{"compound": "Pt", "space_group": "Fm-3m, no. 225", "system": "interstitial S atom, S at its preferred site, with 4 Pt in its coordination shell", "method": "r²SCAN", "remark": "run without spin, though r2SCAN would give the crystal moments", "lowest of the three local vibrational mode energies of S (host atoms fixed) [meV]": 60, "S LVM energy (middle of 3 modes, fixed host) [meV]": 60, "energy of the highest of the three local vibrational modes of S in a frozen host lattice [meV]": 60}